DFT results

Ag3Cu2NiSn2 (R3m) by PBEsol -> density of states within about 0.2 eV of the Fermi energy 0.366 states/eV per atom